clean (010) face of orthorhombic NiSi (Pnma, shortest axis b), surface Si atom (bonded to 4 Ni and Si, and to C of the adsorbate; 0.2 Å above the adsorbate-free surface's top heavy atom; one of 2 alike) beside intact adsorbed dicobalt hexacarbonyl tert-butylacetylene, adsorbed at an areal density of 0.44/nm² | r²SCAN+rVV10 (remark: the thin slab distorts; the surface is metastable, as it has a lower form; partly dissociated, with a bond stretched by over 18%; a bond of the surface opens) | shortest bond length Si-Ni: 2.34 Å | longest bond length Si-Ni: 2.45 Å | bond length Si-Si: 2.59 Å | bond length Si-C (to the adsorbate): 1.84 Å